Formula; Symmetry; System; Method; Computed energy gap [eV]
La₂BaO₄; Cmcm; -; SCAN+rVV10; 3.08
ScCsSeTe; R3m; -; LDA; 0.74
ordered Mg₀.₂Cd₀.₈O; I4/m; -1% biaxial strain in the (100) plane; GGA-PBEsol; 0.00
GeSi₅; Imm2; at 4 GPa; HSE12s; 1.01